Calculated properties

cubic Ga4As3Bi (space group No. 215)
functional: HSE
volume per atom: 24.8 Å3/atom

rhombohedral CuAg3(10-10) slab (space group No. 166), 8.1 Å thick
functional: r²SCAN
D(E) averaged from about 0.2 eV below to about 0.2 eV above E_F: 0.290 states/eV per atom

monoclinic Sn3NbTaS7Se3 (space group No. 8)
functional: OFR2
remark: doubtful: it includes the strain energy of another functional's geometry
energy of mixing ΔE_mix (reference states: Nb2Sn3S7Se3 and Ta2Sn3S7Se3, both in space group Cm): -1.018 meV atom⁻¹

tetragonal Pt7MnGe2 (space group No. 139)
functional: GGA-PBEsol
volume per atom: 15.7 Å3/atom